MgCo2O4 (space group Pnma) was studied in r²SCAN, where its max. principal κL (300 K, BTE, r2SCAN) equals 25.90 W m⁻¹ K⁻¹ and its r2SCAN-calculated κph/CLTE at T = 300 K equals 1.97 MW/m.
Within r2SCAN+rVV10, KGaAl2SnP4 (space group P3m1) is found to have a max. principal κL (300 K, BTE, r2SCAN) of 13.40 W m⁻¹ K⁻¹.
ordered ZnSn0.5Si0.5As2 (space group I-4) was studied in r²SCAN, where its max. principal κL (300 K, BTE, r2SCAN) equals 15.12 W m⁻¹ K⁻¹.
Lu2Sc2C3 (space group I2_13) (temperature: 300) was studied in r²SCAN, where its max. principal κL (300 K, BTE, r2SCAN) equals 5.30 W m⁻¹ K⁻¹, its isotropic average of the lattice thermal conductivity tensor at 300 K without isotopic disorder (phonon Boltzmann equation, r2SCAN meta-GGA) equals 5.38 W m⁻¹ K⁻¹, its four-phonon (4ph) share of scattering among the phonons responsible for heat transport at 300 K from the Peierls–Boltzmann equation in r2SCAN equals 9.2 %, its mean free path above which phonons carry half of the heat at 300 K (Boltzmann transport, r²SCAN) equals 32.1 nm, its κph,a (300 K, r2SCAN BTE) equals 5.30 W m⁻¹ K⁻¹ and its b-axis κl at T = 300 K obtained by solving the BTE with the r²SCAN functional equals 5.30 W m⁻¹ K⁻¹.
NbTcS4 (space group Pmma) (temperature: 300) was studied in r2SCAN+rVV10, where its max. principal κL (300 K, BTE, r2SCAN) equals 75.08 W m⁻¹ K⁻¹, its isotropic average of the lattice thermal conductivity tensor at 300 K without isotopic disorder (phonon Boltzmann equation, r2SCAN meta-GGA) equals 49.42 W m⁻¹ K⁻¹, its four-phonon (4ph) share of scattering among the phonons responsible for heat transport at 300 K from the Peierls–Boltzmann equation in r2SCAN equals 2.4 %, its mean free path above which phonons carry half of the heat at 300 K (Boltzmann transport, r²SCAN) equals 127.9 nm, its κph,a (300 K, r2SCAN BTE) equals 3.35 W m⁻¹ K⁻¹ and its b-axis κl at T = 300 K obtained by solving the BTE with the r²SCAN functional equals 75.08 W m⁻¹ K⁻¹.
Within r²SCAN, chalcopyrite ZnSiP2 (space group I-42d) (temperature: 300, grain: 20) is found to have a max. principal κL (300 K, BTE, r2SCAN) of 27.97 W m⁻¹ K⁻¹, an isotropic average of the lattice thermal conductivity tensor at 300 K without isotopic disorder (phonon Boltzmann equation, r2SCAN meta-GGA) of 28.71 W m⁻¹ K⁻¹, a four-phonon (4ph) share of scattering among the phonons responsible for heat transport at 300 K from the Peierls–Boltzmann equation in r2SCAN of 5.8 %, a mean free path above which phonons carry half of the heat at 300 K (Boltzmann transport, r²SCAN) of 516.6 nm, a κph,a (300 K, r2SCAN BTE) of 27.63 W m⁻¹ K⁻¹ and a b-axis κl at T = 300 K obtained by solving the BTE with the r²SCAN functional of 27.63 W m⁻¹ K⁻¹.
Within r²SCAN, zircon-type NbBO4 (temperature: 300) is found to have a max. principal κL (300 K, BTE, r2SCAN) of 46.25 W m⁻¹ K⁻¹, an isotropic average of the lattice thermal conductivity tensor at 300 K without isotopic disorder (phonon Boltzmann equation, r2SCAN meta-GGA) of 38.70 W m⁻¹ K⁻¹, a four-phonon (4ph) share of scattering among the phonons responsible for heat transport at 300 K from the Peierls–Boltzmann equation in r2SCAN of 2.1 %, a mean free path above which phonons carry half of the heat at 300 K (Boltzmann transport, r²SCAN) of 109.1 nm, a κph,a (300 K, r2SCAN BTE) of 34.66 W m⁻¹ K⁻¹ and a b-axis κl at T = 300 K obtained by solving the BTE with the r²SCAN functional of 34.66 W m⁻¹ K⁻¹.
Within r²SCAN, Os3GaAlSi3 (space group P-1) (temperature: 300) is found to have a max. principal κL (300 K, BTE, r2SCAN) of 8.96 W m⁻¹ K⁻¹, an isotropic average of the lattice thermal conductivity tensor at 300 K without isotopic disorder (phonon Boltzmann equation, r2SCAN meta-GGA) of 8.24 W m⁻¹ K⁻¹, a four-phonon (4ph) share of scattering among the phonons responsible for heat transport at 300 K from the Peierls–Boltzmann equation in r2SCAN of 3.2 %, a mean free path above which phonons carry half of the heat at 300 K (Boltzmann transport, r²SCAN) of 77.0 nm, a κph,a (300 K, r2SCAN BTE) of 8.24 W m⁻¹ K⁻¹ and a b-axis κl at T = 300 K obtained by solving the BTE with the r²SCAN functional of 8.02 W m⁻¹ K⁻¹.